Computed values

We ran r2SCAN+U on orthorhombic Ni2PtNpO8 (#65) and found that its saturation magnetic polarisation J_s is 0.43 T and its spin polarization P at the Fermi energy is 100 %.